First-principles data

Crystal, Symmetry, Theory, Result
MoOF, P3m1, r2SCAN+U+rVV10, Mo 4d orbital occupancy per atom 4.0; occupied Mo 4d band centre relative to the VBM -3.13 eV; O 2p orbital occupancy per atom 4.9; occupied O 2p band centre relative to the VBM -3.78 eV; F 2p orbital occupancy per atom 5.6; occupied F 2p band centre relative to the VBM -6.55 eV
BaZn₂Si₂O₇, Cmcm, r2SCAN, Ba 5p orbital occupancy per atom 5.9; occupied Ba 5p band centre relative to the VBM -10.51 eV; Zn 3d orbital occupancy per atom 9.9; occupied Zn 3d band centre relative to the VBM -3.89 eV; Si 3p orbital occupancy per atom 0.9; occupied Si 3p band centre relative to the VBM -4.16 eV
Ba₄PdIn, P2₁/m, r2SCAN, In 5p orbital occupancy per atom 3.4; DOS-weighted average of E − EF over occupied In 5p states -0.79 eV
Sr₂Pt₄Ga₃Sn, P4̄m2, r2SCAN, Pt 5d orbital occupancy per atom 9.1; DOS-weighted average of E − EF over occupied Pt 5d states -3.44 eV; Ga 4s orbital occupancy per atom 1.3; DOS-weighted average of E − EF over occupied Ga 4s states -6.68 eV; Ga 4p orbital occupancy per atom 2.3; DOS-weighted average of E − EF over occupied Ga 4p states -3.33 eV
LaCu₇Zn₅, Imm2, r2SCAN, La 5d orbital occupancy per atom 2.9; DOS-weighted average of E − EF over occupied La 5d states -2.34 eV; La 4f orbital occupancy per atom 0.2; DOS-weighted average of E − EF over occupied La 4f states -2.13 eV; Cu 3d orbital occupancy per atom 9.8; DOS-weighted average of E − EF over occupied Cu 3d states -3.07 eV
K₃ReF₈, P6₃mc, r2SCAN, K 3p orbital occupancy per atom 6.0; occupied K 3p band centre relative to the VBM -11.89 eV; Re 5d orbital occupancy per atom 4.0; occupied Re 5d band centre relative to the VBM -4.84 eV; F 2p orbital occupancy per atom 5.6; occupied F 2p band centre relative to the VBM -4.31 eV
SrCu₄As₃, P4/mmm, r2SCAN, Cu 3d orbital occupancy per atom 9.7; DOS-weighted average of E − EF over occupied Cu 3d states -3.18 eV; As 4s orbital occupancy per atom 1.7; DOS-weighted average of E − EF over occupied As 4s states -11.78 eV; As 4p orbital occupancy per atom 4.2; DOS-weighted average of E − EF over occupied As 4p states -3.97 eV
Ti3CrNi12, P4/mmm, r2SCAN, Ti 3d orbital occupancy per atom 3.0; DOS-weighted average of E − EF over occupied Ti 3d states -2.95 eV; Cr 3d orbital occupancy per atom 5.1; DOS-weighted average of E − EF over occupied Cr 3d states -2.31 eV; Ni 3d orbital occupancy per atom 8.8; DOS-weighted average of E − EF over occupied Ni 3d states -2.24 eV
PbC₂O₄, P1̄, r2SCAN+rVV10, O 2p orbital occupancy per atom 4.7; occupied O 2p band centre relative to the VBM -3.70 eV
C4H14GaN, Pnma, r2SCAN+rVV10, Ga 4p orbital occupancy per atom 1.8; occupied Ga 4p band centre relative to the VBM -0.46 eV; C 2p orbital occupancy per atom 3.2; occupied C 2p band centre relative to the VBM -3.56 eV
AuCrS4, P2/m, r2SCAN, Au 5d orbital occupancy per atom 9.1; occupied Au 5d band centre relative to the VBM -5.08 eV; Cr 3d orbital occupancy per atom 4.7; occupied Cr 3d band centre relative to the VBM -2.67 eV; S 3p orbital occupancy per atom 4.5; occupied S 3p band centre relative to the VBM -3.76 eV
DyPd2Ge2, I4/mmm, r2SCAN, Ge 4p orbital occupancy per atom 2.9; DOS-weighted average of E − EF over occupied Ge 4p states -3.58 eV
beta-Ag₈SnSe₆, -, r2SCAN, Ag 4d orbital occupancy per atom 9.8; occupied Ag 4d band centre relative to the VBM -3.57 eV; Sn 5s orbital occupancy per atom 1.3; occupied Sn 5s band centre relative to the VBM -8.37 eV; Sn 5p orbital occupancy per atom 2.1; Se 4p orbital occupancy per atom 4.8
Sc2ZrCu9, R-3m, r2SCAN, Sc 3d orbital occupancy per atom 1.9; DOS-weighted average of E − EF over occupied Sc 3d states -2.14 eV; Zr 4d orbital occupancy per atom 3.2; DOS-weighted average of E − EF over occupied Zr 4d states -2.15 eV; Cu 3d orbital occupancy per atom 9.7; DOS-weighted average of E − EF over occupied Cu 3d states -3.32 eV
Y₃FeC₃, Cmcm, r2SCAN, Y 4d orbital occupancy per atom 1.9; Fe 3d orbital occupancy per atom 6.6; DOS-weighted average of E − EF over occupied Fe 3d states -3.25 eV; C 2p orbital occupancy per atom 3.3; DOS-weighted average of E − EF over occupied C 2p states -2.75 eV
Fe₂Rh₉Pd, P4/mmm, r2SCAN, Fe 3d orbital occupancy per atom 6.4; DOS-weighted average of E − EF over occupied Fe 3d states -3.62 eV; Rh 4d orbital occupancy per atom 8.2; DOS-weighted average of E − EF over occupied Rh 4d states -2.82 eV; Pd 4d orbital occupancy per atom 9.1; DOS-weighted average of E − EF over occupied Pd 4d states -3.40 eV